DFT results

With GGA-PBEsol, we obtain for O GB diffusion in fcc Rh (along the Σ7 (321)[-111] symmetric tilt GB) (remark: the same calculation in r2SCAN missed its lab check) a substitutional oxygen energy relative to the most stable oxygen state there of 0.21 eV and a relative energy of interstitial O, referenced to the most stable O state there of 0.00 eV.